Computed values

## Tl4SiS4 (Cc)
HSEsol results
ε∞: 6.85
frequency of the lowest Γ-point optical mode: 20 cm⁻¹
ω_max(Γ) with LO–TO splitting: 535 cm⁻¹

## PtVB5P6O26(001) (P2)
DFT (r2SCAN) results
γ_surf: 0.79 J m-2

## Fr2Si4O9 (P-1), temperature: 300
hybrid DFT (HSE06) results
BTE-calculated κ_latt in the direction of easiest heat flow at room temperature (DFT-HSE06): 2.10 W/(m K)
mean phonon thermal conductivity κph at room temperature for isotopically pure material (Boltzmann transport, HSE06): 1.30 W/(m K)
four-phonon scattering rate normalized to the total rate for heat-carrying phonons at room temperature (BTE at the HSE06 level): 25.1 %
mean free path above which phonons carry half of the heat at room temperature (Boltzmann transport, HSE06): 1.9 nm
HSE06 lattice thermal conductivity in the a direction at room temperature from the phonon BTE: 2.10 W/(m K)
phononic thermal conductivity κph parallel to the crystallographic b axis at room temperature from the BTE at the HSE06 level: 0.58 W/(m K)

## Na2MgGeTe4 (I-4)
r2SCAN with the gap of HSE06, with independent particles results
extinction coefficient κ of the film at a wavelength of 248 nm: 1.73
Re(ñ) of the film at 248 nm: 2.77

## 1T-TaSe2
DFT (LDA) results
G: 37 GPa
modulus of elasticity: 89 GPa

## SrAuAl3 (I4mm)
DFT (r2SCAN) results
ρ_calc: 5.67 g/cm3
energy relative to the most stable decomposition products: -28 meV atom⁻¹
atomization energy per atom: 3.74 eV atom⁻¹
DOS at EF: 0.35 per eV per atom

## WBSe3 (R-3m)
r2SCAN+rVV10 results
calculated direct band gap: 1.74 eV

## Sc3Ge2Se3 (I4/mmm)
DFT-PBEsol results
ρ_calc: 5.38 g/cm3
energy relative to the most stable decomposition products: 18 meV atom⁻¹
DOS at EF: 0.32 per eV per atom